Calculated properties

With MACE-MPA-0 (machine-learned potential), we obtain for Ba replacing La in Ca₂LaAl₉ [R3̄m, #166] (sublattice concentration 1/4) a ΔE_sub of 0.94 eV.
With r²SCAN, we obtain for Lu replacing Y (next to 8 Mg and 6 Y) in SrMg₅Y₄ [P4/mmm, #123] (sublattice concentration 1/16) a ΔE_sub of 0.19 eV.
Calculations on Hg replacing Zn in wurtzite ZnTe (sublattice concentration 1/18) with HSE06 (remark: doubtful: it includes the strain energy of another functional's geometry) yield a ΔE_sub of 0.75 eV.
Calculations on Mn substituting for Ru in BaRu4Sb12 [Im-3] (1 in 8) with PET-OMat-S (machine-learned potential) yield a ΔE_sub of 0.60 eV.
Calculations on Mn substituting for Mg in MgCu5 [P6/mmm] (1 in 6) with AM05 (remark: doubtful: it includes the strain energy of another functional's geometry) yield a ΔE_sub of 1.61 eV.
Calculations on Pd substituting for Ru in YRuSi [P4/nmm] (1 in 8) with r2SCAN+SOC yield a ΔE_sub of -0.22 eV.
With MS-PBEl, we obtain for Ga replacing B in YbB₂ [P6/mmm, #191] (sublattice concentration 1/36) (remark: doubtful: it includes the strain energy of another functional's geometry) a ΔE_sub of 0.62 eV.
Calculations on Hf replacing Ru in RuAl₂ [I4/mmm, #139] (sublattice concentration 1/9) with PBEsol (remark: doubtful) yield a ΔE_sub of 3.19 eV.
With PBEsol, we obtain for Cu replacing Ag in Ti₂AgAl₃ [C2/m, #12] (sublattice concentration 1/6) a ΔE_sub of -0.16 eV.
Calculations on Mn replacing Ir in IrCoPt [I4mm, #107] (sublattice concentration 1/18) with r2SCAN+rVV10 (remark: doubtful: it includes the strain energy of another functional's geometry) yield a ΔE_sub of -1.02 eV.
With PBEsol, we obtain for S replacing C in rock salt ZrC [Fm3̄m, #225] (sublattice concentration 1/16) (remark: doubtful) a ΔE_sub of -1.45 eV.
Calculations on Cd replacing Mg (site 1 of 2) in SrMg₂Rh [R3m, #160] (sublattice concentration 1/16) with LDA (remark: doubtful: it includes the strain energy of another functional's geometry) yield a ΔE_sub of -0.25 eV.